(111)-oriented cubic SrCl$_{2}$ surface, 12.0 Å slab by PBEsol → electron affinity 2.0 eV
SnSb$_{2}$Te$_{4}$ (R$\bar{3}$m, No. 166), sheet, 2-layer slab by rev-vdW-DF2 → electron affinity 4.5 eV
(110)-oriented ZnTe surface (F$\bar{4}$3m, No. 216), 4.4 Å slab by PBE → electron affinity 3.1 eV [expt.: ZnTe (F-43m): electron affinity = 3.5 eV (approximate value)]
MoTe4Br (P-1), sheet, 1 layer by HSE06@PBE → electron affinity 3.8 eV
Al$_{2}$TeSe (R3m, No. 160), sheet, 4-layer slab by HSE06 (remark: doubtful: the run may have ended in a false, metastable or unconverged electronic or spin state) → electron affinity 3.4 eV
w-BN (P63mc), (10-10) surface, 11.0 Å film by r2SCAN → electron affinity 2.3 eV [expt.: BN (cubic, F-43m): electron affinity = -0.3 eV]
(001)-oriented Sr$_{2}$PdO$_{3}$ surface (Immm, No. 71), 6.4 Å slab by PBE → electron affinity 2.6 eV
(010)-oriented Ti$_{2}$N$_{2}$O surface (Cmc2$_{1}$, No. 36), 12.0 Å slab by PBEsol → electron affinity 2.6 eV